DFT results

Calculations on the band of the scissor of CH2 bonded to two C (one mode per cell) at the reacting site before the step O-H* + O-Ru(EtCp)* → (O)2Ru* + EtCpH (earlier: Ru(EtCp)(dmpd) binds at O-H and loses dmpd as Hdmpd; dmpd = 2,4-dimethylpentadienyl) on a-SiO₂ (4.1 OH/nm²) (supercell cross-section 1.5 nm²) with r²SCAN+rVV10 (remark: such values missed their lab check in r2SCAN+rVV10; one small patch, and a learned potential made the glass) yield a harmonic wavenumber of 1460 cm-1.